Compound  Symmetry  Theory  Remark  Energy of mixing from CdZn3S3Se and CdHg3S3Se in the Cm structure [meV/atom]
Hg$_5$ZnCd$_2$S$_6$Se$_2$  P1  PBEsol+D3  doubtful: it includes the strain energy of another functional's geometry  4.126